Simulation summary

Within PET-MAD, harmonic, on a structure that the potential relaxed and DFT didn't, LaRu4Sn2 (I4/mcm, No. 140) (element: Sn) is found to have a one-dimensional root-mean-square displacement of tin at 298 K (MLIP) of 0.094 Å.